L12 Al3Zr was studied in r²SCAN+SOC, where its density of states within about 0.2 eV of the Fermi level equals 0.435 states/eV per atom and its mean Fermi velocity equals 7.428 10⁵ m/s.
Sc2RuCd2 in I4/mmm was studied in TM, where its density of states within about 0.2 eV of the Fermi level equals 0.388 states/eV per atom.
AuPt5 in #65 was studied in SCAN+rVV10, where its density of states within about 0.2 eV of the Fermi level equals 1.241 states/eV per atom.
Within PBEsol, GaCuRh2 in #225 is found to have a density of states within about 0.2 eV of the Fermi level of 0.997 states/eV per atom, a mean Fermi velocity of 3.446 10⁵ m/s, a Drude plasma energy (mean over directions) of 5.928 eV and a resistivity times mean free path, ρλ (mean over directions) of 7.132 10⁻¹⁶ Ω m².
SnHg in #221 was studied in r2SCAN, where its density of states within about 0.2 eV of the Fermi level equals 0.437 states/eV per atom and its mean Fermi velocity equals 13.08 10⁵ m/s.
CuIrMg4 in #97 (at a pressure of 7.5 GPa) was studied in vdW-DF3-opt2, where its density of states within about 0.2 eV of the Fermi level equals 0.219 states/eV per atom.
Al2Ni in #164 was studied in SG4, where its density of states within about 0.2 eV of the Fermi level equals 0.400 states/eV per atom, its mean Fermi velocity equals 6.302 10⁵ m/s, its Drude plasma energy (mean over directions) equals 6.321 eV, its Drude plasma energy (in the basal plane) equals 6.322 eV, its Drude plasma energy (along c) equals 6.320 eV and its resistivity times mean free path, ρλ (mean over directions) equals 9.612 10⁻¹⁶ Ω m².
Within PBEsol, AlWO4 in #65 (+3.6% (010) biaxial strain) is found to have a density of states within about 0.2 eV of the Fermi level of 0.233 states/eV per atom, an energy relative to the unstrained cell of 43.33 meV/atom and a mean in-plane stress, positive in tension of 17.93 GPa.
YScCu2Ga2 in P-3m1 (at 9 GPa) was studied in HSEsol, where its density of states within about 0.2 eV of the Fermi level equals 0.307 states/eV per atom.
Ir2ZnSi in P4/mmm was studied in PBEsol, where its density of states within about 0.2 eV of the Fermi level equals 0.342 states/eV per atom, its shear modulus (Hill average) equals 92.84 GPa, its Young's modulus (Hill average) equals 246.6 GPa, its elastic constant C11 equals 454.6 GPa, its elastic constant C12 equals 130.0 GPa and its elastic constant C13 equals 187.2 GPa.
Au3GeBi2 in I4/mmm was studied in OFR2, where its density of states within about 0.2 eV of the Fermi level equals 0.437 states/eV per atom.
Within r2SCAN, SnPd2Cu in #225 is found to have a density of states within about 0.2 eV of the Fermi level of 0.362 states/eV per atom and a mean Fermi velocity of 9.759 10⁵ m/s.
NiIn4Cu2 in I4/mmm was studied in PBEsol, where its density of states within about 0.2 eV of the Fermi level equals 0.301 states/eV per atom, its shear modulus (Hill average) equals 37.17 GPa, its Young's modulus (Hill average) equals 98.45 GPa, its elastic constant C11 equals 130.1 GPa, its elastic constant C12 equals 82.67 GPa and its elastic constant C13 equals 73.64 GPa.
Within r²SCAN+SOC, HfNbCN in I41md is found to have a density of states within about 0.2 eV of the Fermi level of 0.280 states/eV per atom.
Cu2AgCl4 in #82 was studied in GFN1-xTB (tight binding), where its density of states within about 0.2 eV of the Fermi level equals 2.399 states/eV per atom, its shear modulus (Hill average) equals 4.88 GPa, its Young's modulus (Hill average) equals 13.39 GPa, its elastic constant C11 equals 20.72 GPa, its elastic constant C12 equals 15.74 GPa and its elastic constant C13 equals 15.23 GPa.
Within rSCAN, B2 RuAl in Pm-3m (-1% biaxial strain in the (110) plane) is found to have a density of states within about 0.2 eV of the Fermi level of 0.749 states/eV per atom and a mean Fermi velocity of 5.839 10⁵ m/s.
TaAl in P-6m2 was studied in optB88-vdW, where its density of states within about 0.2 eV of the Fermi level equals 0.504 states/eV per atom and its mean Fermi velocity equals 5.762 10⁵ m/s.
Hf2Ge in #140 (+1% [110] uniaxial strain, lateral dimensions fixed) was studied in r²SCAN+SOC, where its density of states within about 0.2 eV of the Fermi level equals 0.321 states/eV per atom, its energy relative to the unstrained cell equals 1.541 meV/atom and its uniaxial stress, positive in tension equals 2.543 GPa.
TiNbSe4 in P2/m (+1% biaxial strain in the (001) plane) was studied in vdW-DF3-opt2, where its density of states within about 0.2 eV of the Fermi level equals 0.522 states/eV per atom, its energy relative to the unstrained cell equals 1.935 meV/atom and its mean in-plane stress, positive in tension equals 1.435 GPa.
CuNiBa2 in #38 (in the unit cell of Ba2PtCu) was studied in HSE06, where its density of states within about 0.2 eV of the Fermi level equals 0.603 states/eV per atom and its mean Fermi velocity equals 4.334 10⁵ m/s.
Within revTPSS, rock-salt ZrN is found to have a density of states within about 0.2 eV of the Fermi level of 0.331 states/eV per atom and a mean Fermi velocity of 10.23 10⁵ m/s.
SbO2At in #63 (+2% (001) biaxial strain) was studied in HSE12s, where its density of states within about 0.2 eV of the Fermi level equals 0.295 states/eV per atom.
Ti4AlGe in I422 was studied in r²SCAN+SOC, where its density of states within about 0.2 eV of the Fermi level equals 0.727 states/eV per atom.
Within HSE06, Al5Ba in #191 (in the unit cell of BaGa5) is found to have a density of states within about 0.2 eV of the Fermi level of 0.425 states/eV per atom.